| compound | symmetry | case | lab value | functional | remark | result |
|---|---|---|---|---|---|---|
| YN | P6₃/mmc | - | - | DFT-PBEsol | - | shear modulus (Hill average) 52.20 GPa; Young's modulus (Hill average) 139.1 GPa; elastic constant C11 182.7 GPa; elastic constant C12 146.5 GPa; elastic constant C13 71.88 GPa |
| Sr₂MgCrO₆ | I4/m | - | - | PET-MAD-S 1.6 (machine-learned potential) | doubtful | volume 11.5 Å³ per atom |
| ZnNb₂B₆ | P6/mmm | - | - | DFT-r2SCAN | - | resistivity from phonons at 300 K (in the basal plane) 14.16 μΩ cm; resistivity from phonons at 300 K (along c) 38.58 μΩ cm; electron-phonon coupling constant λ 0.433; electrons' mean free path at 300 K 8.463 nm |
| Ba4P2ClBr | P2/m | - | - | GAM | - | shear modulus (Hill average) 15.29 GPa; Young's modulus (Hill average) 38.55 GPa; Poisson's ratio (Hill average) 0.261; longitudinal speed of sound in a polycrystal 3.440 km/s; transverse speed of sound in a polycrystal 1.958 km/s |
| Al₈P₅Sb₃ | Pm | +2.25% biaxial strain in the (010) plane | - | DFT-HSE06 | - | calculated band gap 0.90 eV |
| MgCd2Zn3Te6 | Cm | - | - | DFT-PBEsol | - | transverse speed of sound in a polycrystal 1.783 km/s; elastic Debye temperature 189.8 K |
| Y₂CuZnAs₂O₂ | P-4m2 | +0.8% biaxial strain in the (110) plane | - | DFT-r2SCAN | - | lattice constant a 3.869 Å; lattice constant c 9.074 Å; density 5.973 g/cm³; mean distance to the nearest neighbour 2.369 Å; shortest distance from As to its first shell of neighbours 2.505 Å; longest distance from As to its first shell of neighbours 2.505 Å |
| SrGeNb₂O₈ | C2/m | -1% biaxial strain in the (001) plane | - | DFT-PBEsol | - | lowest optical phonon at the zone centre (negative if imaginary) 55.12 cm⁻¹ |
| RbAlC₂O₆ | R-3 | - | - | DFT-HSE06 | doubtful | electron effective mass 0.96 electron masses |
| C2F6O3 | P-1 | at 4.5 GPa | - | r²SCAN+D3(BJ) | - | lowest optical phonon at the zone centre (negative if imaginary) 57.09 cm⁻¹ |
| Pt₂Co₄AlGa₅ | I4/mmm | - | - | HSE12s | - | volume 12.4 Å³ per atom |
| Hg3SeTe2 | Imm2 | - | - | DFT-HSE06 | doubtful: it includes the strain energy of another functional's geometry | formation energy -0.28 eV per atom |
| Cu₂CdGeSe₃Te | Cm | -0.5% uniaxial strain along [010] | - | DFT-r2SCAN | without LO-TO splitting | highest zone-center phonon 255 cm⁻¹ |
| BaMgZn₂Ga₂ | P-3m1 | - | - | PET-OMat-S (machine-learned potential) | without LO-TO splitting | highest zone-center phonon 195 cm⁻¹ |
| Sc₂Te | I4/mmm | +3% biaxial strain in the (001) plane | - | BEEF-vdW | - | density of states within about 0.2 eV of the Fermi level 1.171 states/eV per atom; energy relative to the unstrained cell 12.65 meV/atom; mean in-plane stress, positive in tension 2.728 GPa |
| MoSi2-type Au₂Al | I4/mmm | -0.8% uniaxial strain along [110] | - | DFT-HSE06 | - | density of states within about 0.2 eV of the Fermi level 0.207 states/eV per atom; mean Fermi velocity 13.09 10⁵ m/s; energy relative to the unstrained cell 0.245 meV/atom; uniaxial stress, positive in tension -0.531 GPa |
| YGaF6 | Fm-3m | +1% biaxial strain in the (001) plane | - | PET-MAD-S 1.6+D3(BJ) (machine-learned potential) | - | energy relative to the unstrained cell 2.561 meV/atom; mean in-plane stress, positive in tension 2.421 GPa |
| LaNi₃Cu₂ | P6/mmm | +2.4% biaxial strain in the (0001) plane | unstrained LaNi3Cu2 (Haucke compound, P6/mmm): band gap 0 eV (a metal, no gap) | HISS | - | calculated band gap 0.00 eV |
| AgAl₃Bi₂Te₂ | P-4m2 | - | - | DFT-r2SCAN | - | formation energy -0.20 eV per atom |
| Cd₃Hg₃Se₅Te | P3m1 | -0.5% biaxial strain in the (10-10) plane | - | N12 | - | volume 29.8 Å³ per atom |
| Ta₃W₂Ru | P4/mmm | - | - | DFT-PBEsol | - | formation energy -0.22 eV per atom |
| MgCd2S3 | P3m1 | - | - | r²SCAN+D3(BJ)-ATM | - | mean electronic relative permittivity 4.799; long-wavelength refractive index (mean over directions) 2.191 |
| HfZrPtTe₆ | P3m1 | - | - | rVV10 | - | lowest optical phonon at the zone centre (negative if imaginary) 20.30 cm⁻¹ |
| LaNiAs | P6₃/mmc | - | - | TM | - | volume 20.0 Å³ per atom |